Simulation summary

Calculations on Ga$_7$AlO$_{12}$ [P$\bar{1}$] with r2SCAN+rVV10, averaged at 300 K yield a mean hole effective mass m$_h$* of 4.02 m_0.

Calculations on β-BeO with r2SCAN+rVV10, averaged at 300 K yield a mean hole effective mass m$_h$* of 1.69 m_0.